BaBrClH (Pm), ε_biax = -0.5% in the (001) plane; MACE-MPA-0 (machine-learned potential); ΔE vs. the undeformed cell: 0.081 meV/atom; ⟨σ∥⟩ (tension positive): -0.132 GPa
ferroelectric orthorhombic HfO2, +2% biaxial strain in (100), no Poisson relaxation; SCAN+rVV10; ΔE vs. the undeformed cell: 15.12 meV/atom; ⟨σ∥⟩ (tension positive): 10.94 GPa
S3SiTl (P-31m), ε_biax = +0.5% in the (0001) plane; PET-OMAD-S+D3(BJ) (machine-learned potential); ΔE vs. the undeformed cell: 0.384 meV/atom; ⟨σ∥⟩ (tension positive): 0.595 GPa
Cd2HfSnO6 (R3), +3% biaxial strain in the (0001) plane; DFT-PBEsol; ΔE vs. the undeformed cell: 21.68 meV/atom; ⟨σ∥⟩ (tension positive): 9.110 GPa
Ge2SSn2Te3 (R3m), ε_biax = +1.5% in the (0001) plane; PET-OMat-S (machine-learned potential); ΔE vs. the undeformed cell: 2.319 meV/atom; ⟨σ∥⟩ (tension positive): 0.846 GPa
SrMg2H6 (P-31m), -1.5% biaxial strain in the (11-20) plane; DFT (r2SCAN); ΔE vs. the undeformed cell: 1.275 meV/atom; ⟨σ∥⟩ (tension positive): -1.066 GPa
AlInTe3 (P21/m), applied [010]–[001] shear of +3.6%; r2SCAN+D3(BJ); ΔE vs. the undeformed cell: 0.870 meV/atom; shear stress τ: 0.221 GPa
Hg2Se4TeZn3 (R3m), ε_biax = -0.5% in the (0001) plane; DFT-PBEsol; ΔE vs. the undeformed cell: 0.392 meV/atom; ⟨σ∥⟩ (tension positive): -0.479 GPa
Ag3As2O8Sc (C2/m), uniaxial ε_[010] = +3%, ε⊥ = 0; TM; ΔE vs. the undeformed cell: 4.882 meV/atom; applied uniaxial stress (σ > 0 for tension): 4.268 GPa
PbS2 (I4/mcm), +3.6% uniaxial strain along [100]; r2SCANh; ΔE vs. the undeformed cell: 3.428 meV/atom; applied uniaxial stress (σ > 0 for tension): 1.342 GPa
HgInPTe (R3m), +3% biaxial strain in (10-10), no Poisson relaxation; hybrid DFT (HSE06); ΔE vs. the undeformed cell: 19.87 meV/atom; ⟨σ∥⟩ (tension positive): 3.310 GPa
SiGe (P21), -2% uniaxial strain along [100]; PET-MAD-S 1.6 (machine-learned potential); ΔE vs. the undeformed cell: 4.028 meV/atom; applied uniaxial stress (σ > 0 for tension): -3.320 GPa
β′-MoO3 (P21/c), ε_biax = -1% in the (001) plane; DFT (r2SCAN); ΔE vs. the undeformed cell: 0.708 meV/atom; ⟨σ∥⟩ (tension positive): -0.985 GPa
beta-Cu3Ti, -0.5% uniaxial strain parallel to [100]; EAM (force field); ΔE vs. the undeformed cell: 0.179 meV/atom; applied uniaxial stress (σ > 0 for tension): -0.906 GPa
Ge2N2O (Cmc21), +2% uniaxial strain along [010], other dimensions held; DFT (LDA); ΔE vs. the undeformed cell: 2.399 meV/atom; applied uniaxial stress (σ > 0 for tension): 3.249 GPa
HgGa4P4Te (R3m), -1.2% biaxial strain in the (0001) plane; DFT (r2SCAN); ΔE vs. the undeformed cell: 3.276 meV/atom; ⟨σ∥⟩ (tension positive): -1.920 GPa